| Compound | Method | Remark | Relative energy of substitutional P, referenced to the most stable P state there [eV] | Excess energy of the P_Cu–V_Cu defect complex over the most favorable P state there [eV] | Energy penalty for P as an interstitial or interstitialcy relative to its most stable state there [eV] |
|---|---|---|---|---|---|
| phosphorus diffusion along the Σ5 (310)[001] symmetric tilt grain boundary in fcc copper | PBEsol | the same calculation in r2SCAN missed its lab check | 0.00 | 0.41 | 0.05 |